First-principles data

Zr3Rh in Pm-3n | DFT (PBEsol) | formation energy from the elements -0.34 eV atom⁻¹
InAl2As2Sb in Cm, #8, using the InAl2P2Sb cell parameters | DFT (PBEsol) (remark: doubtful) | m_e* 0.32 m_e